M11 gives Sr2TaNO3 (Immm) (at p = 6 GPa) a computed energy gap of 7.0 eV. rVV10 predicts that C14H10Br4FeS9 (P-1) (at p = 2 GPa) has a maximum site-projected spin moment of 3.614 μ_B. LDA predicts that ordered Hf0.4Zr0.6Se0.8Te1.2 (Cm) has a density of states within about 0.4 eV of the Fermi energy of 0.285 states/eV per atom. LDA gives C4F6 (R-3m) (at 3 GPa) (remark: doubtful) a hole eff. mass (directional harmonic avg.) of 5.365 m_e. PBEsol predicts that Ni3In (I4/mmm) has a V/N of 12 A^3/atom. r2SCAN gives Hf2NbAl (Cmcm) (uniaxial strain ε = -2% along [001]) a length of lattice vector a of 6.417 angstrom, a b of 9.962 angstrom, a unit-cell edge length c of 4.791 angstrom, a density ρ of 10.34 g/cm^3, a mean nearest-neighbour distance of 2.897 angstrom and a minimum distance from Hf to its nearest neighbors of 2.883 angstrom. HSE06 predicts that FrCsMnF5 (Pmmm) (constrained to the FrRbMnF5 lattice) has a B_0 of 28 GPa. r2SCAN+D3(BJ) predicts that CS2 (Cmce) (at 0.5 GPa) (remark: doubtful) has a m_e* of 0.94 m_e. PBEsol gives MgHf2Ni4Al (P-31m) a V/N of 14 A^3/atom. HSE06@PBE predicts that Ag2AlGaSe4 (I-4) (-0.8% biaxial strain in the (001) plane) has a computed smallest direct gap of 1.791 eV. PET-OMat-S (machine-learned potential) predicts that Mn3PtPdNi7 (Fmmm) has a lowest Γ-point phonon frequency excluding acoustic modes (imaginary reported as negative) of 88.18 cm^-1. LDA gives ZrGeSi4N8 (I-4) a computed energy gap of 2.5 eV. MS-PBEl gives NbNi2 (I4/mmm) a density of states within about 0.2 eV of the Fermi energy of 0.506 states/eV per atom and an average band velocity magnitude at E_F of 3.814 10⁵ m/s. HSE06+D3(BJ) predicts that ordered Hf0.25Zr0.75S0.75Se1.25 (Cm) (at p = 2 GPa) has a computed smallest direct gap of 1.045 eV. SevenNet-l3i5 (machine-learned potential) predicts that TiWO5 (Amm2) (biaxial ε_∥ = -3%, (010) plane) has a V/N of 13 A^3/atom. MACE-MPA-0 (machine-learned potential) predicts that RhCoNi2Pt2 (Cm) has an enthalpy of formation of 0.0 eV atom⁻¹. BEEF-vdW gives Y8Te3 (C2/m) a density of states within about 0.4 eV of the Fermi energy of 1.096 states/eV per atom. r2SCAN gives ordered In0.5Ga0.5Te0.75S0.25 (Cm) (remark: doubtful: the cells may differ in a second way, such as a distortion that only some of them made, so their differences needn't come from the stated change) a density ρ of 5.543 g/cm^3 and a mean nearest-neighbour distance of 2.647 angstrom. HSE06 predicts that WNi4Al (F-43m) (remark: doubtful) has a V/N of 12 A^3/atom. r2SCAN+rVV10 gives RuNb3C2N2 (P3m1) an enthalpy of formation of -0.5 eV atom⁻¹. HSE06 gives MoAl5 (P6322) a density of states within about 0.4 eV of the Fermi energy of 0.143 states/eV per atom and an energy per atom referenced to the P321 structure of -6.22 meV/atom. PBEsol gives In8Bi2AsP3 (Pm) an enthalpy of formation of 0.0 eV atom⁻¹. LAK predicts that ZrGe (Pnma) (remark: doubtful: it includes the strain energy of another functional's geometry) has an enthalpy of formation of -0.8 eV atom⁻¹. r2SCAN+D3(BJ) gives C8H7ClO2Ru (P-1) an enthalpy of formation of -0.3 eV atom⁻¹. PBEsol gives PbSnO3 (R-3) a Hill-averaged shear modulus G_H of 23.60 GPa, an isotropic Young's modulus in the Voigt–Reuss–Hill (VRH) scheme of 59.11 GPa, a C11 of 154.4 GPa, a C12 of 64.91 GPa, a C13 of 24.66 GPa and a C33 of 18.36 GPa. HSE06+D3 gives HfS3 (Cmcm) a computed energy gap of 1.8 eV. As measured, HfS3 (ZrSe3 type, P21/m) has an optical gap of 1.95 eV (diffuse reflectance spectroscopy). HSEsol predicts that Au4CuSn4 (I-42m) has a computed energy gap of 0.0 eV. r2SCAN gives Y3NiZn2Al3 (P-62m) (uniaxial strain ε = -2% along [0001]) a density of states within about 0.2 eV of the Fermi energy of 0.562 states/eV per atom, a total energy per atom referenced to zero strain of 1.184 meV/atom and a uniaxial stress (tension positive) of -0.855 GPa. r2SCAN predicts that BiInSb2Te6 (Imm2) (+2.4% shear strain between [001] and [010]) has a mean nearest-neighbour distance of 3.093 angstrom, a minimum distance from In to its nearest neighbors of 3.162 angstrom and a longest In bond length in the first coordination shell of 3.218 angstrom. PET-OMAD-S (machine-learned potential) predicts that AgCu (P4/mmm) has a Hill-averaged shear modulus G_H of 41.60 GPa, an isotropic Young's modulus in the Voigt–Reuss–Hill (VRH) scheme of 112.8 GPa, a C11 of 196.1 GPa, a C12 of 85.53 GPa, a C13 of 119.3 GPa and a C33 of 143.0 GPa. HSE06 predicts that NiZnAs (F-43m) has a density of states within about 0.2 eV of the Fermi energy of 0.324 states/eV per atom and an average band velocity magnitude at E_F of 9.190 10⁵ m/s. WC predicts that alpha-Fe (uniaxial strain ε = -0.8% along [111]) has a net magnetic moment μ of 2.1 μ_B/atom. Measurements on unstrained Fe (bcc, Im-3m) find a saturation moment per atom of 2.2 μB.